DFT results

Hf2K3MgTe10Ti2 [#2], double counting: fixed, bands: r2scan, kelvin: 600 by r²SCAN+DMFT at 600 K with a fixed double counting -> magnetic ions' share of the states at the poorer edge of the gap by DMFT, taken as 0 if there is no gap or a wide band sets it 0.00 %